Computed values

Within MACE-MPA-0 (machine-learned potential), the (100) surface of BaIr2As2 (space group I4/mmm) (8.1 Å film) is found to have a surface energy of 0.80 J/m2.

a RuCuAl2(110) slab (space group Fm-3m) (4.2 Å film) was studied in vdW-DF-C09 (remark: doubtful: it includes the strain energy of another functional's geometry), where its surface energy equals 2.02 J/m2.

a TaMoN2(11-20) slab (space group P-3m1) (8.6 Å film) was studied in r²SCAN, where its surface energy equals 2.53 J/m2.

Within r²SCAN, the (010) surface of Sc2Zr2O7 (space group C2/m) (4.4 Å film) is found to have a surface energy of 1.24 J/m2.

Within r²SCAN, the (10-10) surface of TaIrRh (space group P63/mmc) (11.4 Å film) is found to have a surface energy of 2.50 J/m2.

Within SG4, a HfAg3(100) slab (space group P4/nmm) (6.4 Å film) (remark: doubtful: it includes the strain energy of another functional's geometry) is found to have a surface energy of 1.55 J/m2.

Within r²SCAN+SOC, a LaRh2(10-10) slab (space group P6_3/mmc) (13.9 Å film) (remark: doubtful: it includes the strain energy of another functional's geometry) is found to have a surface energy of 1.49 J/m2.

Within PBEsol+D3, a RbNaHg2Br6(11-20) slab (space group R-3) (14.2 Å film) (remark: doubtful: it includes the strain energy of another functional's geometry) is found to have a surface energy of 0.28 J/m2.